Calculated properties

- triclinic SrFe₂P₄O₁₄ [P1̄]: rSCAN (remark: not the ground state) largest local magnetic moment (spin contribution) 4.215 μ_B
- kieserite-type H₂FeSO₅, strained +2.25% in shear between [100] and [010]: DFT (r2SCAN) (remark: not the ground state) largest local magnetic moment (spin contribution) 3.678 μ_B, elastic strain energy 0.452 meV atom⁻¹, shear component of the stress tensor 0.619 GPa
- monoclinic Rb₂KCrO₃ [P2₁/c]: PBE+U largest local magnetic moment (spin contribution) 2.840 μ_B
- hexagonal Gd₃WO₆Br₃ [P6₃/m]: PBE+U largest local magnetic moment (spin contribution) 6.840 μ_B
- monoclinic CdCo₂O₃ [P2₁/m]: PBE+U largest local magnetic moment (spin contribution) 2.630 μ_B
- EuSrHfZrO6 [F-43m], at 6 GPa: DFT (r2SCAN) largest local magnetic moment (spin contribution) 6.590 μ_B
- orthorhombic BaLuMn₂O₆ [Cmmm]: DFT (r2SCAN) largest local magnetic moment (spin contribution) 3.400 μ_B
- tetragonal BiFeO₂S [P4mm], uniaxial strain ε = +4.5% along [110]: r2SCAN+rVV10 largest local magnetic moment (spin contribution) 3.714 μ_B
- orthorhombic V₃Fe₂PbO₈ [Ama2]: PBE+U largest local magnetic moment (spin contribution) 3.730 μ_B
- triclinic BaCa₂V₆O₁₅ [P1]: PBE+U largest local magnetic moment (spin contribution) 1.010 μ_B
- tetragonal Fe₇CoCr₄O₁₆ [P4̄m2]: PBE+U largest local magnetic moment (spin contribution) 4.290 μ_B
- trigonal Cs₂AgCrCl₆ [P3̄m1], +2% [112̄0] uniaxial strain, lateral dimensions fixed: hybrid DFT (HSE06) largest local magnetic moment (spin contribution) 3.015 μ_B
- tetragonal Gd₂O₂Te [I4/mmm]: DFT (r2SCAN) largest local magnetic moment (spin contribution) 6.754 μ_B
- orthorhombic Cu₂MnNiF₇ [Imma]: DFT (r2SCAN) largest local magnetic moment (spin contribution) 4.380 μ_B
- rhombohedral CuInF₄ [R3̄m]: vdW-DF-cx largest local magnetic moment (spin contribution) 0.141 μ_B
- tetragonal MgMn₃Te₄ [P4̄m2]: DFT-PBEsol largest local magnetic moment (spin contribution) 4.043 μ_B